Simulation summary

SrCa2Te3 (space group P-3m1) by GAM => B0 31 GPa
Sc6InBi2S3 (space group C2/m) by MACE-MPA-0 (machine-learned potential) => B0 74 GPa